DFT results

HSE06+D3 gives BTe (space group Fmm2) an average volume per atom of 21 Å^3/atom.